First-principles data

DFT-r2SCAN predicts that the (110) twin boundary in monoclinic HfO₂ with Si substituted on a Hf site (most stable site, charge 0, one solute atom per 1.15 nm²) has a d_min(Si-O) at the Si solute of 1.62 Å, a Q_Bader(Si solute) of 3.30 e and a Voronoi cell volume of the Si solute of 7.7 Å³.